formula  space group  system  measured  method  theoretical lowest direct bandgap [eV]
HgCdMgS3  #115  -  -  DFT-HSE06  1.988
AlBN2  #160  external pressure of 6 GPa  -  mBJ  5.473
ZnRbAs  #129  -  -  DFT-r2SCAN  0.208
ordered Sb2Te2Se0.5S0.5  #10  -  -  DFT-HSE06  0.395
TiCu2STe2  #12  same cell size and shape as Cu2ZrSTe2  -  DFT-HSE06  0.854
NaCl-type magnesium selenide  -  -3% (001) biaxial strain, out-of-plane dimension fixed  unstrained MgSe (zinc blende, F-43m): band gap = 4.05 eV (300 K)  DFT-PBEsol  2.850
SiF3  #225  -  -  SCAN+rVV10  4.737
GeTiO4  Cmmm  on the lattice of GeSiO4  -  DFT-HSE06  3.253